Ru/Cd2SeTe(110) interface by r2SCAN with HSE06 band edges (remark: this method failed a lab check: a barrier's change between two contacts on one III–V crystal; this method failed a lab check: a barrier's change between two nitrides or other such compounds on Si or Ge) => electron injection barrier -0.108 eV, hole injection barrier 1.20 eV
tetragonal Nb5Ge3(110)/cubic C(110) interface by r2SCAN+rVV10 with HSE06 band edges (remark: this method failed a lab check: a barrier's change between two metals on one substrate) => electron injection barrier 4.41 eV, hole injection barrier 0.891 eV
Fm-3m PaAs(100) on P-4m2 InGaAs2(001) [zincblende (100)] by r2SCAN+rVV10 with HSE06 band edges (remark: this method failed a lab check: a barrier's change between two metals on one substrate) => electron injection barrier -0.0824 eV, hole injection barrier 0.641 eV
YSi on Ge(110) by r2SCAN with HSE06 band edges => electron injection barrier 0.436 eV, hole injection barrier 0.217 eV
ZrGe2/InGaP2(001) interface by r2SCAN with HSE06 band edges (remark: this method failed a lab check: a barrier's change between two contacts on one III–V crystal; this method failed a lab check: a barrier's change between two nitrides or other such compounds on Si or Ge) => electron injection barrier 0.738 eV, hole injection barrier 0.996 eV
hexagonal YSi2(10-10)/rhombohedral BaTiO3(11-20) interface by r2SCAN+rVV10 with HSE06 band edges (remark: this method failed a lab check: a barrier's change between two metals on one substrate) => electron injection barrier 0.242 eV, hole injection barrier 3.42 eV
3C-Ag(111)/cubic YN(100) interface by r2SCAN+rVV10 with HSE06 band edges (remark: this method failed a lab check: a barrier's change between two metals on one substrate) => electron injection barrier -0.0626 eV, hole injection barrier 1.13 eV
trigonal Ni2In3(10-10)/cubic TiCoSb(110) interface by r2SCAN+rVV10 with HSE06 band edges (remark: this method failed a lab check: a barrier's change between two metals on one substrate) => electron injection barrier 0.656 eV, hole injection barrier 0.744 eV
hexagonal C(0001)/trigonal SrGeTeO6(11-22) interface by r2SCAN+rVV10 with HSE06 band edges (remark: this method failed a lab check: a barrier's change between two metals on one substrate) => electron injection barrier 1.29 eV, hole injection barrier 3.96 eV
face-centered cubic Pt(110)/cubic RbHgF3(110) interface, lattice match 2 by r2SCAN+rVV10 with HSE06 band edges (remark: this method failed a lab check: a barrier's change between two metals on one substrate) => electron injection barrier 0.764 eV, hole injection barrier 1.46 eV
α-Co2Si(101)/L-Mg2NF(101) interface by r2SCAN+rVV10 with HSE06 band edges (remark: this method failed a lab check: a barrier's change between two metals on one substrate) => electron injection barrier 1.87 eV, hole injection barrier 1.80 eV
oP10-CrB4(001)/palmierite-type Sr3V2O8(0001) interface by r2SCAN+rVV10 with HSE06 band edges (remark: this method failed a lab check: a barrier's change between two metals on one substrate) => electron injection barrier 1.76 eV, hole injection barrier 3.47 eV
Sn(100) bonded to SnO2(101) by r2SCAN+rVV10 with HSE06 band edges => electron injection barrier -0.238 eV
Cu(111) on LiYF4(101) (scheelite structure) by r2SCAN+rVV10 with HSE06 band edges => electron injection barrier 4.34 eV
Pa-3 PdSb2(100) on P42/mnm CoF2(110) by r2SCAN+rVV10 with HSE06 band edges (remark: this method failed a lab check: a barrier's change between two metals on one substrate) => electron injection barrier 2.97 eV, hole injection barrier 2.00 eV
fcc Cu(111)/tetragonal Zr3GeO8(103) interface, lattice match 2 by r2SCAN+rVV10 with HSE06 band edges (remark: this method failed a lab check: a barrier's change between two metals on one substrate) => electron injection barrier 2.30 eV, hole injection barrier 3.42 eV